Al3LaMg4 (space group P4/mmm), -3% biaxial strain parallel to (100) by PET-MAD-S 1.6 (machine-learned potential) -> strain energy 12.50 meV/atom, mean in-plane stress (negative in compression) -3.024 GPa
ordered Zr0.75Hf0.25O2 (space group Pmm2), [100]–[010] shear strain: +1.5% by PBEsol -> strain energy 1.350 meV/atom, τ 2.613 GPa
Ga2In (space group I4/mmm), +2% biaxial strain parallel to (001) by r2SCAN (remark: doubtful: the k-mesh, or the interpolation on it, may be too coarse) -> strain energy 5.137 meV/atom, mean in-plane stress (negative in compression) 1.367 GPa
RuCa4O6 (space group R-3c), uniaxial strain ∥ [0001]: -2.4%, transverse dimensions constant by MACE-MPA-0 (machine-learned potential) -> strain energy 6.057 meV/atom, uniaxial stress σ (positive in tension) -6.376 GPa
Ba2YFe3O8 (space group P4/mmm), -2.25% biaxial strain in the (100) plane by PBEsol (remark: doubtful) -> strain energy 10.50 meV/atom, mean in-plane stress (negative in compression) -6.075 GPa
chalcopyrite-type SnZnSb2, +2.4% axial strain in the [110] direction by PBEsol -> strain energy 3.472 meV/atom, uniaxial stress σ (positive in tension) 1.476 GPa
α-TeO2 (space group P41212), +2% biaxial strain parallel to (001) by PET-OMat-S (machine-learned potential) -> strain energy 2.404 meV/atom, mean in-plane stress (negative in compression) 1.133 GPa
Pb4MgSSe4 (space group I4/m), -0.5% biaxial strain parallel to (001) by PET-OMAD-S (machine-learned potential) -> strain energy 0.578 meV/atom, mean in-plane stress (negative in compression) -0.714 GPa
InScK2O4 (space group P-6m2), +1% biaxial strain parallel to (0001) by r2SCAN -> strain energy 2.018 meV/atom, mean in-plane stress (negative in compression) 2.568 GPa
ordered Si0.5Ge2.5N4 (space group Pm), [001]–[010] shear strain: +3.6% by PBEsol -> strain energy 3.371 meV/atom, τ 2.454 GPa
AlGa3PAs3 (space group Pmm2), uniaxial strain ∥ [100]: +3%, transverse dimensions constant by GFN1-xTB (tight binding) -> strain energy 6.445 meV/atom, uniaxial stress σ (positive in tension) 2.945 GPa
Rh8RuOs (space group P2/m), under biaxial strain of -3% in the (100) plane, other dimensions fixed by r2SCAN (remark: doubtful) -> strain energy 62.98 meV/atom
SnGeBi4Te8 (space group Cm), +3% axial strain in the [010] direction by r²SCAN+D3(BJ) -> strain energy 4.467 meV/atom, uniaxial stress σ (positive in tension) 1.437 GPa
KNbO3 (space group Amm2), +3% shear strain between [001] and [100] by r²SCAN-L -> strain energy 2.900 meV/atom, τ 2.510 GPa
MoV3Nb2 (space group R-3m), -3% biaxial strain parallel to (0001) by r2SCAN -> strain energy 26.41 meV/atom, mean in-plane stress (negative in compression) -9.156 GPa
alpha-PbO, +1% axial strain in the [100] direction by rVV10 -> strain energy 0.023 meV/atom, uniaxial stress σ (positive in tension) 0.032 GPa
Zn3Hg3CdTe7 (space group R3m), under biaxial strain of +2.4% in the (0001) plane, other dimensions fixed by r2SCAN -> strain energy 10.69 meV/atom, mean in-plane stress (negative in compression) 2.139 GPa
TiNbRu2Co2 (space group Imm2), +0.75% biaxial strain in the (010) plane by MACE-MPA-0 (machine-learned potential) -> strain energy 1.445 meV/atom, mean in-plane stress (negative in compression) 2.171 GPa
InZnPd4Sc2 (space group R-3m), +0.75% biaxial strain parallel to (11-20) by PET-OMAD-S (machine-learned potential) -> strain energy 1.066 meV/atom, mean in-plane stress (negative in compression) 1.380 GPa
CoPt2Ni8 (space group C2/m), +0.5% biaxial strain in the (010) plane by PET-OMat-S (machine-learned potential) -> strain energy 0.429 meV/atom, mean in-plane stress (negative in compression) 1.145 GPa
ZnS (space group P63mc), +1.5% uniaxial strain along [1-100] by Stillinger-Weber (force field) -> strain energy 0.817 meV/atom, uniaxial stress σ (positive in tension) 0.871 GPa
GeBiSbTe4, 2D sheet, biaxially strained in plane by +3.6% by r2SCAN -> strain energy 18.23 meV/atom, mean in-plane 2D stress (positive = tensile) 3.361 N/m
thiogallate-type Al2CdSe4, -0.8% biaxial strain parallel to (001) by r2SCAN -> strain energy 0.524 meV/atom, mean in-plane stress (negative in compression) -0.361 GPa
NiCoRu4Ta2 (space group P4/mmm), -3% axial strain in the [001] direction by PBEsol (remark: doubtful) -> strain energy 6.982 meV/atom